DFT results

Within r²SCAN, Rh2RuIrSe8 in P2/m is found to have a N(EF) of 0.69 per eV per atom.
Within r2SCAN+U shifted to the HSE06 gap, In2CrVO6 in R3, #146 is found to have a n(0) of 2.14, an ε_inf of 4.56, a n at 589 nm of 2.21, a double refraction at long wavelengths of 0.048, a refractive-index anisotropy at 589 nm of 0.054 and a direct absorption onset at α = 1 μm⁻¹ of 2.84 eV.